the interface of In0.75Al0.25As0.4375P0.5625 with InP, (001) orientation, at the in-plane lattice constant of InP was studied in HSE06 with spin–orbit coupling, where its barrier height for electrons going from In0.75Al0.25As0.4375P0.5625 to InP equals -0.128 eV, its barrier height for holes going from In0.75Al0.25As0.4375P0.5625 to InP equals 0.0968 eV, its calculated bandgap of In0.75Al0.25As0.4375P0.5625 equals 1.42 eV and its calculated bandgap of InP equals 1.38 eV.

Within HSE06 with spin–orbit coupling, Si/Si0.875Sn0.125 on Si0.875Sn0.125(001) is found to have a barrier height for electrons going from Si to Si0.875Sn0.125 of 0.283 eV, a barrier height for holes going from Si to Si0.875Sn0.125 of -0.162 eV, a calculated bandgap of Si of 0.708 eV and a calculated bandgap of Si0.875Sn0.125 of 0.829 eV.

Within HSE06 with spin–orbit coupling, the interface of GaSb with In0.625Ga0.375As0.5Sb0.5, (001) orientation, at the in-plane lattice constant of GaSb is found to have a barrier height for electrons going from GaSb to In0.625Ga0.375As0.5Sb0.5 of -0.537 eV, a barrier height for holes going from GaSb to In0.625Ga0.375As0.5Sb0.5 of 0.199 eV, a calculated bandgap of GaSb of 0.589 eV and a calculated bandgap of In0.625Ga0.375As0.5Sb0.5 of 0.251 eV.

the interface of Ge with Ge0.03125Si0.96875, (001) orientation, at the in-plane lattice constant of Si0.3125Ge0.6875 was studied in HSE06 with spin–orbit coupling, where its barrier height for electrons going from Ge to Ge0.03125Si0.96875 equals -0.695 eV, its barrier height for holes going from Ge to Ge0.03125Si0.96875 equals 0.668 eV, its calculated bandgap of Ge equals 0.699 eV and its calculated bandgap of Ge0.03125Si0.96875 equals 0.672 eV.

the interface of GaP0.8125As0.1875 with Al0.375Ga0.625As0.125P0.875, (001) orientation, at the in-plane lattice constant of GaAs was studied in HSE06 with spin–orbit coupling, where its barrier height for electrons going from GaP0.8125As0.1875 to Al0.375Ga0.625As0.125P0.875 equals -0.109 eV, its barrier height for holes going from GaP0.8125As0.1875 to Al0.375Ga0.625As0.125P0.875 equals 0.234 eV, its calculated bandgap of GaP0.8125As0.1875 equals 1.63 eV and its calculated bandgap of Al0.375Ga0.625As0.125P0.875 equals 1.76 eV.

Within HSE06 with spin–orbit coupling, the interface of In0.25Ga0.75As0.8125Sb0.1875 with Ga0.9375Al0.0625As, (001) orientation, at the in-plane lattice constant of GaAs is found to have a barrier height for electrons going from In0.25Ga0.75As0.8125Sb0.1875 to Ga0.9375Al0.0625As of 0.223 eV, a barrier height for holes going from In0.25Ga0.75As0.8125Sb0.1875 to Ga0.9375Al0.0625As of 0.420 eV, a calculated bandgap of In0.25Ga0.75As0.8125Sb0.1875 of 0.731 eV and a calculated bandgap of Ga0.9375Al0.0625As of 1.37 eV.

the interface of La0.5Y0.5Al0.25Sc0.75O3 with Sr0.5Ba0.5TiO3, (001) orientation, at the in-plane lattice constant of Sr0.5Pb0.5TiO3 was studied in a dielectric-dependent hybrid with spin–orbit coupling (remark: this method failed a lab check: barrier for electrons), where its barrier height for electrons going from La0.5Y0.5Al0.25Sc0.75O3 to Sr0.5Ba0.5TiO3 equals -2.84 eV.

the interface of Cd0.9375Zn0.0625Se with Hg0.25Cd0.5625Mg0.1875Se, (001) orientation, at the in-plane lattice constant of Zn0.125Cd0.875Se was studied in HSE06 with spin–orbit coupling, where its barrier height for electrons going from Cd0.9375Zn0.0625Se to Hg0.25Cd0.5625Mg0.1875Se equals -0.138 eV, its barrier height for holes going from Cd0.9375Zn0.0625Se to Hg0.25Cd0.5625Mg0.1875Se equals -0.0184 eV, its calculated bandgap of Cd0.9375Zn0.0625Se equals 1.41 eV and its calculated bandgap of Hg0.25Cd0.5625Mg0.1875Se equals 1.25 eV.